Fe$_{7}$NiPtTa$_{3}$ (space group #156) was studied in r2SCAN meta-GGA, where its density of states at the Fermi level equals 1.03 per eV per atom. Within r2SCAN meta-GGA, CsF$_{6}$HPt (space group #5) is found to have an average electron effective mass of 7.50 mₑ. Within r2SCAN meta-GGA, LaNiP (space group #109) is found to have a CIELAB lightness of 73, a redness (a*) of -1, a CIE 1976 b* coordinate of 6 and a C* value in CIELAB color space of 6. Within r2SCAN meta-GGA, ScZrRuZn (space group P4mm) is found to have a density of states at the Fermi level of 0.66 per eV per atom. Within r2SCAN+rVV10, Se$_{6}$Tl$_{2}$U$_{2}$Zr (space group #12) is found to have a DOS at the Fermi level (SOC included) of 0.09 per eV per atom. LaNi$_{10}$Y (space group #47) was studied in r2SCAN meta-GGA, where its logarithmic derivative of the magnetic moment with respect to volume equals 1.44 and its B equals 154 GPa. BaSrAgGe3 (space group Fmmm) was studied in r2SCAN meta-GGA, where its magnitude of the Sr quadrupole coupling constant equals 4.80 MHz, its frequency of the uppermost Sr NQR line equals 0.791 MHz, its V$_{zz}$(Ag) equals 12.8 ×10²¹ V/m² and its η of the EFG at Ag equals 0.01. BaGa$_{3}$Mn (space group #221) was studied in r2SCAN meta-GGA, where its wavelength at the reflectance minimum equals 600 nm and its reflectance at the local minimum of the reflection spectrum equals 44 %. Within r2SCAN+rVV10, Cl$_{6}$Cs$_{2}$IrLi (space group #164) is found to have a nearest-neighbour bond length d(Ir–Cl) of 2.37 Å, a nearest-neighbour bond length d(Li–Cl) of 2.51 Å and a nearest-neighbour bond length d(Cs–Cl) of 3.56 Å. CrH$_{2}$ (space group #139) was studied in r2SCAN meta-GGA, where its mean Bader effective charge Q$_{B}$ of Cr equals 1.11 e and its mean Bader effective charge Q$_{B}$ of H equals -0.56 e. BiFPbS$_{2}$ (space group #129) was studied in r2SCAN+rVV10, where its formation enthalpy equals -1.14 eV atom⁻¹. Within r2SCAN meta-GGA, Li$_{3}$Sc$_{2}$Se$_{6}$U (space group #12) is found to have an average electron effective mass of 0.55 mₑ. A-site-ordered perovskite Cu$_{3}$Mn$_{4}$O$_{12}$Tm was studied in r2SCAN+U, where its Cu site magnetic moment without 4f moments equals -0.64 μB, its Mn site magnetic moment without 4f moments equals 2.87 μB and its O site magnetic moment without 4f moments equals -0.10 μB. La$_{2}$MnS$_{6}$Ti (space group #14) was studied in r2SCAN shifted to the HSE06 gap, where its index of refraction at 589 nm along a principal axis tilted 61° from a equals 3.45, its n(589 nm) at 41° from c equals 3.76 and its real part of the refractive index at 589 nm with the electric field 35° off the b axis equals 3.98. Ni$_{9}$SnV$_{2}$ (space group #123) was studied in r2SCAN meta-GGA, where its mean Bader effective charge Q$_{B}$ of V equals 1.15 e, its mean Bader effective charge Q$_{B}$ of Ni equals -0.31 e and its mean Bader effective charge Q$_{B}$ of Sn equals 0.51 e. Within r2SCAN meta-GGA, Y4Mg3Ir (space group P4/mmm) is found to have an elastic constant C$_{11}$ of 92.9 GPa, an elastic constant C$_{12}$ of 41.1 GPa, an elastic constant C$_{13}$ of 46.6 GPa, an elastic constant C$_{33}$ of 52.8 GPa, an elastic constant C$_{44}$ of 40.1 GPa and an elastic constant C$_{66}$ of 34.1 GPa. Within r2SCAN meta-GGA, Ag$_{4}$F$_{2}$S (space group #10) is found to have an intraband plasma frequency of 2.18 eV, an rms band velocity at the Fermi level of 3.99 ×10⁵ m/s, a figure of merit ρ$_{0λ}$ of 46.2 ×10⁻¹⁶ Ω m², a minimum plasma frequency of 0.60 eV, a largest intraband plasma frequency of 2.71 eV and a resistivity–mean free path product along the best axis of 27.5 ×10⁻¹⁶ Ω m². Within r2SCAN meta-GGA, NNiSiSr (space group #129) is found to have a CIELAB lightness of 65, a redness (a*) of -2, a CIE 1976 b* coordinate of 11 and a C* value in CIELAB color space of 11. Within r2SCAN shifted to the HSE06 gap, EuKO$_{8}$Se$_{2}$ (space group #2) is found to have an energy at which direct absorption first reaches 1 per micrometre of 3.14 eV, a calculated E$_{onset}$ − E$_{g}$ of 0.03 eV, an energy at which direct absorption first reaches 10 per micrometre of 3.21 eV, an α$_{dir}$(589 nm) of 0.00 per μm and an ideal solar conversion efficiency of a 0.5 micron thick PV cell without phonon-assisted absorption of 3.1 %. RbCrP2O5S2 (space group C2) was studied in r2SCAN meta-GGA, where its electron effective mass at 8° from the c axis equals 4.2 mₑ, its electron effective mass along [010] equals 13 mₑ and its electron effective mass at 8° from the normal to the bc plane equals 37 mₑ. Within r2SCAN meta-GGA, CoMnSn$_{4}$ (space group #87) is found to have a nearest-neighbour bond length d(Mn–Co) of 2.70 Å, a nearest-neighbour bond length d(Co–Sn) of 2.71 Å and a nearest-neighbour bond length d(Mn–Sn) of 2.86 Å. CrV$_{3}$ (space group #166) was studied in r2SCAN meta-GGA, where its largest local spin moment inside an integration sphere equals 1.71 μB. Within r2SCAN meta-GGA, CuAu5Zn4 (space group P4/mmm) is found to have an electron occupation of the 3d subshell per copper atom of 9.8, a centre of gravity of the occupied Cu 3d states with respect to the Fermi energy of -2.57 eV, an electron occupation of the 5d subshell per gold atom of 9.8, a centre of gravity of the occupied Au 5d states with respect to the Fermi energy of -5.09 eV, an electron occupation of the 3d subshell per zinc atom of 10 and a centre of gravity of the occupied Zn 3d states with respect to the Fermi energy of -7.91 eV. Within r2SCAN meta-GGA, Ag$_{2}$GaPd$_{3}$ (space group #65) is found to have an abs. cross section per particle volume (small sphere in water, 400–700 nm) of 23 μm²/μm³ and an abs. cross section per particle volume (small sphere in water, 700–1350 nm) of 4.8 μm²/μm³.